DFT results

Na2CN2 (C2/m), (100) surface, 11.8 Å film | PBEsol | conduction band minimum below the vacuum level: 1.69 eV
RbCl2F (P4/mmm), (110) surface, 8.4 Å film | r2SCAN | conduction band minimum below the vacuum level: 3.69 eV